First-principles data

| formula | symmetry | system | method | Bader charge of the Sb atom (defect charge +1) [e] |
|---|---|---|---|---|
| 4H-CSi | P63mc, no. 186 | silicon-site antimony, on the 2b site with 4 C neighbours at a mean 1.89 Å | DFT (r2SCAN) | 1.75 |